Computed values

Crystal, Space group, Method, Result
PbHgO3, R-3c, r2SCAN meta-GGA, mean atomic volume 14.1 Å^3/atom
Ca5VP4, "P2_1/m, no. 11", r2SCAN meta-GGA, maximum on-site magnetic moment 0.96 μB; saturation magnetisation μ_0M_s 0.00 T; magnitude of the spin polarization at the Fermi level 0.00 %; energetic preference for ferromagnetism over the lowest-lying alternative ordering -16.9 meV per magnetic atom
LaInTe2, "I4_1/amd, no. 141", rev-vdW-DF2, formation energy -1.03 eV atom⁻¹
Pd7In5, "P2/m, no. 10", r2SCAN meta-GGA, magnetic moment 0.00 Bohr magnetons per atom
Ba4IrO6(O2), P21/m, r2SCAN meta-GGA, formation energy -2.20 eV atom⁻¹
Fe2RhAl3, "C2/m, no. 12", r2SCAN meta-GGA, calculated Eg 0.00 eV
ScCo2Pt, "I4/mmm, no. 139", r2SCAN meta-GGA, formation energy -0.39 eV atom⁻¹
Cu2CrO5, I41/a, HSE06 hybrid DFT, maximum on-site magnetic moment 0.72 μB; saturation magnetisation μ_0M_s 0.00 T; energetic preference for ferromagnetism over the lowest-lying alternative ordering -5 meV per magnetic atom